* Ge, Se(Ge) center, neutral: DFT (PBEsol) (remark: rough, as its electronic state depends on the k-points; the host's gap nearly or wholly closes in this functional; the force constants are rough) radial force constant kr between Se and each of its 4 nearest Ge neighbours 2.7 eV/Å²